Computed values

- VY2O5 (C2/c, monoclinic): r2SCAN+U computed lowest direct bandgap 1.20 eV
- Fe2B7 (Pbam, orthorhombic): r2SCAN computed VBM–CBM gap 0.00 eV
- MnGeO3 ilmenite: r2SCAN+U ρ_calc 5.57 g cm⁻³, decomposition energy ΔE_d (compound minus competing phases) -11 meV/atom [observed: MnGeO3 (orthopyroxene, Pbca): density 4.777 g/cm³ (calculated from lattice constants, X-ray diffraction)]
- MnAg2SiSe4 (Pmn21, orthorhombic): r2SCAN E_form -0.49 eV per atom
- VSn2 (Fddd): r2SCAN total magnetic moment per atom 0.00 μB per atom
- Ge5Te6 (C2/m, monoclinic), non-spin-polarized: r2SCAN+D4 E_form 0.00 eV per atom
- V3Sr4O10 (I4/mmm, tetragonal): r2SCAN volume 12.1 A^3/atom
- Li2MgSnSe4 (I-4): DD-RSH-CAM with spin-orbit coupling computed excess of the smallest direct bandgap over the fundamental bandgap at the DD-RSH-CAM level 0.00 eV
- olivine FePO4: r2SCAN+U E_form -2.19 eV per atom [observed: formation enthalpy -299.6 kcal/mol (heterosite)]
- RbNa2BO3 (Pmmn): diffusion Monte Carlo on cohesion (with LDA's fixed nodes) E_coh (DMC) 4.68 eV per atom
- Ti3Fe7O15 (Cc, monoclinic): r2SCAN+U computed VBM–CBM gap 0.87 eV
- MgTe6O13 (R-3, rhombohedral): r2SCAN shear modulus 35.1 GPa, E-modulus 84 GPa
- Au3Ho2 (I4/mmm, tetragonal): r2SCAN shear modulus 36 GPa, E-modulus 97 GPa
- (10-13) Ru3Ta surface (P-6m2, hexagonal): r2SCAN E_surf 2.76 J m-2
- TiW7 (Im-3m): r2SCAN bulk modulus 295 GPa
- Cd2Si2As3P (C2), (210) surface: r2SCAN E_surf 0.70 J m-2
- Zr2NbH6 (I4/mmm): r2SCAN H2 release energy 0.48 eV per molecule, relative mass loss Δm/m_0 for the first H2 release step 0.36 %
- CdCu2SiTe2S2 (C2, monoclinic): HSE06+D3 E_form -0.41 eV per atom
- Ga2MgGeN4 (Pmn21, orthorhombic): HSE06 computed VBM–CBM gap 3.63 eV
- Zr2Ge (I4/mcm, tetragonal): r2SCAN volume 20.0 A^3/atom
- LaMo2Si2C (P4/mmm): r2SCAN electron-phonon resistivity at 300 K 50.5 μΩ cm
- Al8Fe4Dy (I4/mmm, tetragonal): r2SCAN (remark: 4f moments left out) total magnetic moment per atom 0.54 μB per atom
- ordered ZrSe1.5S1.5 (Pm, monoclinic): the RPA on formation and cohesion (on r2SCAN's orbitals) cohesive energy E_coh from ACFDT-RPA 4.72 eV per atom
- CdBe2Se3 (Fdd2): a photovoltaic cell's simulation (drift-diffusion, with HSE06's gap and AMSET on r2SCAN's bands) PV cell efficiency (lamp illumination) 0 %